Computed values

## Si2CGe in Fmm2, [001] axis strained uniaxially by -2.4%
GFN1-xTB (tight binding) results
calculated electronic band gap: 0.00 eV